First-principles data

- MoWC [#29]: r²SCAN density 13.00 g/cm³, energy above competing phases 49 meV/atom, cohesive energy 7.15 eV/atom, states at Fermi level 0.48 per eV per atom
- CsNi3S4 [P6/mmm]: r²SCAN density 3.85 g/cm³, energy above competing phases 11 meV/atom, cohesive energy 4.02 eV/atom, states at Fermi level 0.52 per eV per atom
- MnP-type FeAs [#62]: r²SCAN density 7.75 g/cm³, energy above competing phases 0 meV/atom, cohesive energy 3.87 eV/atom, states at Fermi level 0.07 per eV per atom [measured: density 7.85 g/cm³ (orthorhombic)]
- NiSi3 [R-3m]: r²SCAN density 3.77 g/cm³, energy above competing phases 59 meV/atom, cohesive energy 4.87 eV/atom, states at Fermi level 0.18 per eV per atom